With r2SCAN on r2SCAN+rVV10 geometries, we obtain for an O atom (in C12H10Co2O6; bonded to C; one of 3 alike) of reacted dicobalt hexacarbonyl tert-butylacetylene (rearranged) on clean (-111)-oriented monoclinic HfO2 surface (at a coverage of 0.76/nm²) (remark: other products may be lower; less sure, as electrons probably drifted into a level that the hole pulls down) a net Bader charge of the core-ionized oxygen atom, core-hole charge included of -0.69 e and a core-hole-induced increase in the adsorbate's Bader electron count (overestimates CT) of 0.22.
With r2SCAN on r2SCAN+rVV10 geometries, we obtain for an O atom (in C7H12NOZr; bonded to H and Zr; accepting 2 H bonds from O) of the adsorbed product of the step O-Zr(C5H5)(NMe2)2* + H2O → O-Zr(C5H5)(NMe2)(OH)* + HNMe2 (earlier: ZrCp(NMe2)3 binds at O-H and loses NMe2 as HNMe2) on hydroxylated hexagonal La2O3(0001) surface at a coverage of 10.0 OH nm⁻² (at a coverage of 0.83/nm²) (remark: one of several forms of this termination; the surface is metastable, as it has a lower form; the product may have lower forms; a little less sure, as it converged slowly) a net Bader charge of the core-ionized oxygen atom, core-hole charge included of -0.84 e and a core-hole-induced increase in the adsorbate's Bader electron count (overestimates CT) of 0.18.
Calculations on Cl on O's site next to Sr on Zr's site in monoclinic ZrO2 [P21/c] (charge -1, on the O site with 3 Zr at 2.05 to 2.16 Å) with r2SCAN yield an O Bader charge averaged over 2 atoms of the type with the lower signed value among 2 types 2.3 Å from the defect center of -1.35 e, a partial charge q from Bader analysis of one O atom 2.3 Å away from the defect center, the higher in signed value of 2 types there of -1.29 e, a Bader charge on a single O atom at 2.8 Å from the defect centre of -1.29 e, a Bader charge on a single Zr atom at 2.8 Å from the defect centre of 2.58 e, a Bader charge on a single Zr atom at 2.9 Å from the defect centre of 2.59 e and a Bader charge on a single O atom at 3.0 Å from the defect centre of -1.29 e.
With r2SCAN on r2SCAN+rVV10 geometries, we obtain for a surface O atom (bonded to Si, and to V of the adsorbate; 0.4 Å below the adsorbate-free surface's top heavy atom) beside the adsorbed product of the step O-H* + VCl4 → O-VCl3* + HCl on α-cristobalite SiO2(101) with 4.9 Q³ silanols/nm² (at a coverage of 0.61/nm²) (remark: the product may have lower forms) an O Bader charge (ground state) of -1.28 e and a net Bader charge of the core-ionized oxygen atom, core-hole charge included of -0.80 e.